Calculated properties

compound, symmetry, case, functional, remark, diffusion activation energy at constant vacancy concentration [eV]
Al3Ni2, P-3m1, "Li diffusion via vacancies, occupying the Ni lattice site, associated with a missing Ni atom", RPBE on r2SCAN geometries, "the same calculation in r2SCAN missed its lab check; the whole cell distorts, so it may depend on the cell's size", 2.24